Calculated properties

- tetragonal strontium copper rhodium oxide Sr2CuRhO6 [No. 87]: DFT (r2SCAN) reflectivity at 450 nm 14 %, reflectivity at 550 nm 39 %, reflectivity at 633 nm 44 %, reflectivity at 650 nm 44 %
- orthorhombic Y6CuAg5 intermetallic [No. 71]: DFT (r2SCAN) reflectivity at 450 nm 35 %, reflectivity at 550 nm 39 %, reflectivity at 633 nm 50 %, reflectivity at 650 nm 54 %
- Mg2Zn16Ga [R3m]: DFT (r2SCAN) reflectivity at 450 nm 81 %, reflectivity at 550 nm 80 %, reflectivity at 633 nm 79 %, reflectivity at 650 nm 78 %
- Mg13Ga3 [Amm2]: DFT (r2SCAN) reflectivity at 450 nm 86 %, reflectivity at 550 nm 86 %, reflectivity at 633 nm 86 %, reflectivity at 650 nm 86 %
- triclinic ZnSb (zinc monoantimonide) [No. 2]: r2SCAN+rVV10 reflectivity at 450 nm 49 %, reflectivity at 550 nm 46 %, reflectivity at 633 nm 46 %, reflectivity at 650 nm 46 %
- Ta3V3B4 [Amm2]: DFT (r2SCAN) reflectivity at 450 nm 49 %, reflectivity at 550 nm 52 %, reflectivity at 633 nm 54 %, reflectivity at 650 nm 54 %
- tetragonal Ta2Nb5Sn intermetallic [No. 139]: DFT (r2SCAN) reflectivity at 450 nm 50 %, reflectivity at 550 nm 53 %, reflectivity at 633 nm 63 %, reflectivity at 650 nm 64 %
- Sc3Au4Ga2 [C2/m]: DFT (r2SCAN) reflectivity at 450 nm 45 %, reflectivity at 550 nm 48 %, reflectivity at 633 nm 49 %, reflectivity at 650 nm 50 %
- tetragonal Pd8Al intermetallic [No. 139]: DFT (r2SCAN) reflectivity at 450 nm 62 %, reflectivity at 550 nm 67 %, reflectivity at 633 nm 70 %, reflectivity at 650 nm 71 %
- tetragonal PdZn3 intermetallic [No. 139]: DFT (r2SCAN) reflectivity at 450 nm 55 %, reflectivity at 550 nm 59 %, reflectivity at 633 nm 62 %, reflectivity at 650 nm 64 %
- Ca4ScAg5 [P4/mmm]: DFT (r2SCAN) reflectivity at 450 nm 47 %, reflectivity at 550 nm 62 %, reflectivity at 633 nm 67 %, reflectivity at 650 nm 66 %
- hexagonal calcium manganese germanide CaMn3Ge2 [No. 194]: DFT (r2SCAN) reflectivity at 450 nm 37 %, reflectivity at 550 nm 43 %, reflectivity at 633 nm 39 %, reflectivity at 650 nm 38 %
- orthorhombic scandium magnesium antimonide Sc4MgSb5 [No. 71]: r2SCAN+rVV10 reflectivity at 450 nm 46 %, reflectivity at 550 nm 44 %, reflectivity at 633 nm 44 %, reflectivity at 650 nm 44 %
- tetragonal lanthanum tin oxide LaSnO [No. 129]: DFT (r2SCAN) reflectivity at 450 nm 54 %, reflectivity at 550 nm 44 %, reflectivity at 633 nm 50 %, reflectivity at 650 nm 52 %
- CuPt2Se4 [Fd-3m]: DFT (r2SCAN) reflectivity at 450 nm 52 %, reflectivity at 550 nm 46 %, reflectivity at 633 nm 43 %, reflectivity at 650 nm 43 %
- monoclinic silver telluride AgTe [No. 12]: r2SCAN+rVV10 reflectivity at 450 nm 40 %, reflectivity at 550 nm 34 %, reflectivity at 633 nm 30 %, reflectivity at 650 nm 30 %
- tetragonal LaAgAl3 intermetallic [No. 119]: DFT (r2SCAN) reflectivity at 450 nm 60 %, reflectivity at 550 nm 55 %, reflectivity at 633 nm 56 %, reflectivity at 650 nm 55 %
- orthorhombic Sc6Rh5In intermetallic [No. 71]: DFT (r2SCAN) reflectivity at 450 nm 32 %, reflectivity at 550 nm 35 %, reflectivity at 633 nm 50 %, reflectivity at 650 nm 53 %
- tetragonal Sr2Rh3ZnSn4 intermetallic [No. 115]: DFT (r2SCAN) reflectivity at 450 nm 47 %, reflectivity at 550 nm 53 %, reflectivity at 633 nm 54 %, reflectivity at 650 nm 55 %
- monoclinic Ag4Zn2Al5 intermetallic [No. 12]: DFT (r2SCAN) reflectivity at 450 nm 74 %, reflectivity at 550 nm 70 %, reflectivity at 633 nm 68 %, reflectivity at 650 nm 68 %
- monoclinic Nb6VW2 intermetallic [No. 12]: DFT (r2SCAN) reflectivity at 450 nm 57 %, reflectivity at 550 nm 58 %, reflectivity at 633 nm 59 %, reflectivity at 650 nm 60 %
- orthorhombic ScAuGa intermetallic [No. 62]: DFT (r2SCAN) reflectivity at 450 nm 43 %, reflectivity at 550 nm 47 %, reflectivity at 633 nm 49 %, reflectivity at 650 nm 50 %
- ScMo [P4/nmm]: DFT (r2SCAN) reflectivity at 450 nm 49 %, reflectivity at 550 nm 53 %, reflectivity at 633 nm 55 %, reflectivity at 650 nm 56 %
- Ce3Al [P21/m]: DFT (r2SCAN) reflectivity at 450 nm 60 %, reflectivity at 550 nm 62 %, reflectivity at 633 nm 62 %, reflectivity at 650 nm 62 %
- SrLaRh2In4 [Amm2]: DFT (r2SCAN) reflectivity at 450 nm 49 %, reflectivity at 550 nm 47 %, reflectivity at 633 nm 49 %, reflectivity at 650 nm 50 %
- cubic titanium manganese iron antimonide TiMnFeSb [No. 216]: DFT (r2SCAN) reflectivity at 450 nm 53 %, reflectivity at 550 nm 56 %, reflectivity at 633 nm 59 %, reflectivity at 650 nm 59 %
- orthorhombic CaMg7Ni5 intermetallic [No. 44]: DFT (r2SCAN) reflectivity at 450 nm 60 %, reflectivity at 550 nm 52 %, reflectivity at 633 nm 61 %, reflectivity at 650 nm 62 %
- hexagonal YbPdTl intermetallic [No. 189]: DFT (r2SCAN) reflectivity at 450 nm 51 %, reflectivity at 550 nm 57 %, reflectivity at 633 nm 67 %, reflectivity at 650 nm 67 %
- tetragonal Hf2Rh2Ag intermetallic [No. 127]: DFT (r2SCAN) reflectivity at 450 nm 41 %, reflectivity at 550 nm 46 %, reflectivity at 633 nm 48 %, reflectivity at 650 nm 49 %
- Li2ZrGeTe4 [P2/m]: r2SCAN+rVV10 reflectivity at 450 nm 39 %, reflectivity at 550 nm 35 %, reflectivity at 633 nm 40 %, reflectivity at 650 nm 40 %
- monoclinic Pd4AuBi intermetallic [No. 12]: DFT (r2SCAN) reflectivity at 450 nm 53 %, reflectivity at 550 nm 59 %, reflectivity at 633 nm 64 %, reflectivity at 650 nm 65 %
- orthorhombic LaMg6Cu6 intermetallic [No. 71]: DFT (r2SCAN) reflectivity at 450 nm 60 %, reflectivity at 550 nm 66 %, reflectivity at 633 nm 73 %, reflectivity at 650 nm 74 %